DFT results

## reaction RhCp(CO)2* → Rh(CO)2* + (Cp)* on Rh(211) precovered with 1.7 (Cp) per nm², lateral cell area: 1.78 nm²
harmonic transition-state theory on RPBE//rev-vdW-DF2 results
remark: the layer rearranges into a higher form than its reference, and a lower one may exist; an adsorbate's ring lies on the surface, and has nearly left its metal; the search may have missed a lower arrangement of the layer; may be too fast, as any rise to the separated fragments isn't counted
log₁₀ of the forward rate constant k_f (s⁻¹) at 200 °C: 9.5
log₁₀ of the forward rate constant k_f (s⁻¹) at 300 °C: 10.3
log₁₀ of the forward rate constant k_f (s⁻¹) at 400 °C: 10.8

## polar orthorhombic (Pca21) Hf0.5Zr0.5O2 with Gd on 6.25% of the cation sites and compensating vacancies on 1.56% of the O sites, (001)-oriented film at +2% epitaxial strain, biaxial, one Hf15Zr15Gd2O63 special quasirandom structure, uniform switching in which polar layers become spacers and vice versa
r²SCAN+rVV10 results
remark: this method missed its lab check; the path passes a structure below both polar states; probably an upper bound; real films switch at far lower fields
intrinsic E_c from the steepest slope of the path (forward): 19.2 MV/cm
intrinsic coercive field from the maximum slope of the switching path, backward: 19.6 MV/cm

## amorphous In-Ga-Zn oxide (In:Ga:Zn = 3:2:1), O atom (bonded to 2 In and 1 Ga; to 3 In and 1 Ga without the defect; 3.79 Å from the defect) at interstitial H (charge -1; as a hydroxyl; nearest metals In at 2.5 Å, In at 2.6 Å, Ga at 2.6 Å, In at 2.6 Å and In at 2.8 Å)
LAK on r²SCAN geometries results
remark: such values missed their lab check; a learned potential made the glass; it may ionize in a larger cell; metals trap two of the electrons, and in HSE06 such forms are almost never as stable as charge +1
electric quadrupole coupling constant C_Q of the O-17 nucleus: 5.21 MHz

## aqueous conversion of [Ga(C6H15NO3)(H2O)5]³⁺ (octahedral, singlet, ligand bound by 1 alcohol O, protonated at alcohol O ×2 and amine N) to [Ga(C6H16NO3)(OH)(H2O)4]³⁺ (octahedral, singlet, ligand bound by 1 alcohol OH, protonated at alcohol O ×2, amine N and coordinated alcohol O), balanced by liquid water; ligand, in any protonation state: triethanolamine
r²SCAN-D4/SMD//B3LYP-D4 with no outer waters results
remark: not checked against measurements
ΔG⦵ at 25 °C: 13.2 kJ mol⁻¹

## elemental silicon, Ni_i-Sn_Si pair, charge +1, spin 1/2, about Cs symmetry, nucleus: Si with 1 Ni at 2.26 Å and 4 Si at 2.34 to 2.47 Å, 2.26 Å from the atom with the most spin
r²SCAN on HSE06 geometries results
remark: sensitive to the k-mesh; the isotropic part lacks core polarization
²⁹Si isotropic hyperfine coupling constant: -12.2 MHz
axial spin-dipolar term b of the ²⁹Si A-tensor (A∥ = a_iso + 2b): -7.77 MHz

## amorphous In-Zn-O with In:Zn = 2:1, In atom (bonded to 4 O and 1 H; to 4 O without the defect; 2.24 Å from the defect) at interstitial H (charge -1; as H on metal; nearest metals Zn at 1.7 Å, In at 2.1 Å, In at 2.2 Å, In at 3.0 Å and In at 3.0 Å)
HSE06 on r²SCAN geometries results
remark: such values missed their lab check, which had only other elements; a learned potential made the glass; usually not the lowest form at this charge
quadrupole coupling constant C_Q of ¹¹⁵In: 170 MHz

## N diffusion along the Σ3 (111)[1-10] symmetric tilt grain boundary in bcc Mo
RPBE results
remark: the same calculation in r2SCAN missed its lab check
N interstitial migration barrier along [1-10]: 1.79 eV
N interstitial migration barrier along [11-2]: 1.81 eV

## the aqueous cleavage of the Ga-P bond of Ga(OH)2(H2O)-PH2 (a cluster model of GaP) by HF, 4 further explicit waters, etchant at 1 mol/L, a path on which the metal first binds the new group
PBE0-D3(BJ)/SMD//B3LYP-D4 results
remark: this method missed its lab check; includes the metal's uptake of water; the metal may hold too few waters
ΔG_rel of the first intermediate vs. separated reactants, bond still intact, metal without any new group except water, 25 °C: 5.1 kJ mol⁻¹